[GGA-PBEsol] Mo6Ti (Fmmm, no. 69): density of states within about 0.2 eV of the Fermi level = 0.707 states/eV per atom
[r²SCAN] Ag4HfMg5 (110) surface (P4/mmm, no. 123), film thickness 8.9 Å: density of states within about 0.2 eV of the Fermi level = 0.520 states/eV per atom
[r2SCAN+rVV10] NiSn3 (P6_3/m, no. 176): density of states within about 0.2 eV of the Fermi level = 0.360 states/eV per atom
[GGA-PBEsol] Sb2Ti5Zn (101) surface (I4/mcm, no. 140), film thickness 4.6 Å: density of states within about 0.2 eV of the Fermi level = 1.344 states/eV per atom
[optB88-vdW] Co2Ni7, (11-20) film, parent-cubic {211} orientation, thickness of about 8 Å, with replacement of the outermost nickel by copper: density of states within about 0.2 eV of the Fermi level = 1.238 states/eV per atom, spin polarisation near the Fermi level = -71.90 %, largest spin moment on one atom = 1.705 μB
[GGA-PBEsol] RhV4 (C2/m, no. 12): density of states within about 0.2 eV of the Fermi level = 0.838 states/eV per atom
[GGA-PBEsol] Ge6Mo2W (Fmmm, no. 69): density of states within about 0.2 eV of the Fermi level = 0.245 states/eV per atom
[optB88-vdW] Heusler HfPd2Sn (110) surface, film thickness 9.2 Å: density of states within about 0.2 eV of the Fermi level = 0.606 states/eV per atom
[HISS] Ga3Ni2RhZr3 (10-10) surface (P-62m, no. 189), film thickness 12.0 Å: density of states within about 0.2 eV of the Fermi level = 0.473 states/eV per atom
[HISS] CuGe2PtSr (100) surface (I-4m2, no. 119), film thickness 10.7 Å (remark: doubtful): density of states within about 0.2 eV of the Fermi level = 0.373 states/eV per atom
[r²SCAN] NiSiTa (11-20) surface (R-3m, no. 166), film thickness 3.9 Å: density of states within about 0.2 eV of the Fermi level = 0.865 states/eV per atom
[r²SCAN] Co7Ti2 (Fmmm, no. 69) (remark: doubtful): density of states within about 0.2 eV of the Fermi level = 0.893 states/eV per atom, spin polarisation near the Fermi level = -47.13 %, shear modulus (Hill average) = 77.91 GPa, Young's modulus (Hill average) = 204.0 GPa, largest spin moment on one atom = 1.814 μB, Poisson's ratio (Hill average) = 0.309
[GGA-PBEsol] TaRh2 (I41/amd), (001) surface, 12.0 Å film: density of states within about 0.2 eV of the Fermi level = 0.571 states/eV per atom
[optB88-vdW] monoclinic P2W (110) surface, film thickness 8.7 Å: density of states within about 0.2 eV of the Fermi level = 0.487 states/eV per atom
[HSE] CuAuO2 (P63/mmc), (10-10) surface, 5.2 Å film: density of states within about 0.2 eV of the Fermi level = 0.166 states/eV per atom, spin polarisation near the Fermi level = 34.23 %, largest spin moment on one atom = 0.473 μB
[DFT-LDA] Fe2GeMn (110) surface (F-43m, no. 216), film thickness 7.9 Å: density of states within about 0.2 eV of the Fermi level = 1.271 states/eV per atom, spin polarisation near the Fermi level = 10.44 %, largest spin moment on one atom = 2.625 μB
[r²SCAN] MnPdSi2Y (100) surface (I-4m2, no. 119), film thickness 6.0 Å: density of states within about 0.2 eV of the Fermi level = 0.525 states/eV per atom, spin polarisation near the Fermi level = 5.85 %, largest spin moment on one atom = 3.877 μB
[r²SCAN] CuGe2Sr2 (C2/m, no. 12): density of states within about 0.2 eV of the Fermi level = 0.464 states/eV per atom
[GGA-PBEsol] Mo3TaTi2, (110) film, around 9 angstroms thick, outermost titanium swapped out for zirconium: density of states within about 0.2 eV of the Fermi level = 1.043 states/eV per atom
[WC] RhSnSr (P4/nmm, no. 129): density of states within about 0.2 eV of the Fermi level = 0.827 states/eV per atom
[GGA-PBEsol] N3Ti2Zr2 (001) surface (C2/m, no. 12), film thickness 10.2 Å: density of states within about 0.2 eV of the Fermi level = 0.692 states/eV per atom
[GGA-PBEsol] Ti3MoGa2 (P4/mmm), (110) surface, 6.8 Å film: density of states within about 0.2 eV of the Fermi level = 1.170 states/eV per atom
[r²SCAN] CNTa2 (11-20) surface (P-6m2, no. 187), film thickness 8.9 Å: density of states within about 0.2 eV of the Fermi level = 0.456 states/eV per atom
[r2SCAN+SOC] AlGe2LaTi (I-4m2, no. 119): density of states within about 0.2 eV of the Fermi level = 0.656 states/eV per atom